Calculated properties

substitutional In on the Ti site in amorphous Ti₄₇N₃₃O₂₀, mean over sites
functional: PBEsol on r2SCAN geometries
remark: not checked against measurements; a learned potential made the glass
substitutional defect formation energy (bulk In and bulk Ti reservoirs): 5.28 eV

Zr_Ta in TaSi₂(101̄2) (Si-terminated, site depth 1.2 Å)
functional: rev-vdW-DF2
remark: this method missed its lab check on pure metals
ΔE_sub (Zr from Zr(s), Ta to Ta(s)): -0.63 eV
energy of segregation from the corresponding site 4.2 Å deep to this site (negative if favorable): -0.50 eV

substitutional V on the Ta site in amorphous Ta₃₉Al₁₄N₄₇, mean over sites
functional: RPBE on r2SCAN geometries
remark: not checked against measurements; a learned potential made the glass
substitutional defect formation energy (bulk V and bulk Ta reservoirs): 0.23 eV

Pd on Zr's site in amorphous Zr41Si11N48, mean over sites
functional: DFT-r2SCAN
remark: not checked against measurements; a learned potential made the glass
substitutional defect formation energy (bulk Pd and bulk Zr reservoirs): 3.01 eV

substitutional Zr at a site 2.3 Å below the Pt(111) surface
functional: BEEF-vdW on rescaled rev-vdW-DF2 geometries
remark: the same calculation in rev-vdW-DF2 missed its lab check on pure metals
ΔE_sub (Zr from Zr(s), Pt to Pt(s)): -4.75 eV
energy of segregation from the corresponding site 4.6 Å deep to this site (negative if favorable): -0.43 eV

Hf_Si in NiSi(010) (Ni/Si-terminated, site depth 5.0 Å), axes b < a < c
functional: BEEF-vdW on rescaled rev-vdW-DF2 geometries
remark: the same calculation in rev-vdW-DF2 missed its lab check on pure metals
ΔE_sub (Hf from Hf(s), Si to Si(s)): 0.78 eV

Mg_Si in C54-TiSi₂(131) (Si/Ti termination, site depth 4.6 Å), axes a < b < c
functional: BEEF-vdW on rescaled rev-vdW-DF2 geometries
remark: the same calculation in rev-vdW-DF2 missed its lab check on pure metals
ΔE_sub (Mg from Mg(s), Si to Si(s)): 1.59 eV

substitutional Mg on the Ta site in amorphous Ta₃₉Al₁₄N₄₇, mean over sites
functional: PBEsol on r2SCAN geometries
remark: not checked against measurements; a learned potential made the glass
substitutional defect formation energy (bulk Mg and bulk Ta reservoirs): 0.70 eV

substitutional H at a lattice site 0.8 Å below the stepped Ru(101̄5) surface, H sits at the side of the vacancy, whose formation is included
functional: RPBE on rescaled rev-vdW-DF2 geometries
remark: the same calculation in rev-vdW-DF2 missed its lab check on pure metals; metastable, as the impurity lies lower away from the site
E_f(H_Ru) with μ_H = ½ E(H₂, g) and μ_Ru from bulk Ru: 1.09 eV
energy of segregation from the corresponding site 3.9 Å deep to this site (negative if favorable): -1.36 eV

substitutional Bi on the Ti site in amorphous Ti₄₂Si₈N₅₀, mean over sites
functional: PBEsol on r2SCAN geometries
remark: not checked against measurements; a learned potential made the glass
substitutional defect formation energy (bulk Bi and bulk Ti reservoirs): 4.88 eV

substitutional Zr at a site 3.6 Å below the Cu(100) surface
functional: RPBE on rescaled rev-vdW-DF2 geometries
remark: the same calculation in rev-vdW-DF2 missed its lab check on pure metals
ΔE_sub (Zr from Zr(s), Cu to Cu(s)): 0.38 eV
energy of segregation from the corresponding site 5.4 Å deep to this site (negative if favorable): 0.09 eV

H_Mo in Mo₃Si(110) (Si-terminated, site depth 4.1 Å), H sits at the side of the vacancy, whose formation is included
functional: r2SCAN+rVV10 on rescaled rev-vdW-DF2 geometries
remark: the same calculation in rev-vdW-DF2 missed its lab check on pure metals
E_f(H_Mo) with μ_H = ½ E(H₂, g) and μ_Mo from bulk Mo: 2.24 eV

substitutional Pd at a site 3.0 Å below the Mo(100) surface
functional: BEEF-vdW on rescaled rev-vdW-DF2 geometries
remark: the same calculation in rev-vdW-DF2 missed its lab check on pure metals
ΔE_sub (Pd from Pd(s), Mo to Mo(s)): 1.00 eV
energy of segregation from the corresponding site 4.6 Å deep to this site (negative if favorable): 0.11 eV

W substituting for one Si atom at a depth of 2.6 Å in Si/Ti-terminated Ti₅Si₃(0001)
functional: r2SCAN+rVV10 on rescaled rev-vdW-DF2 geometries
remark: the same calculation in rev-vdW-DF2 missed its lab check on pure metals; the slab may have a lower magnetic state
ΔE_sub (W from W(s), Si to Si(s)): 3.07 eV

substitutional Bi on the Hf site in amorphous Hf₄₁Si₁₁N₄₈, mean over sites
functional: RPBE on r2SCAN geometries
remark: not checked against measurements; a learned potential made the glass
substitutional defect formation energy (bulk Bi and bulk Hf reservoirs): 4.02 eV

H filling a single Rh vacancy 0.8 Å beneath the MnP-type RhSi(011) surface with Si termination, axes b < a < c, H sits at the side of the vacancy, whose formation is included
functional: RPBE on rescaled rev-vdW-DF2 geometries
remark: the same calculation in rev-vdW-DF2 missed its lab check on pure metals; metastable, as the impurity lies lower away from the site
E_f(H_Rh) with μ_H = ½ E(H₂, g) and μ_Rh from bulk Rh: 2.35 eV
energy of segregation from the corresponding site 3.3 Å deep to this site (negative if favorable): -0.48 eV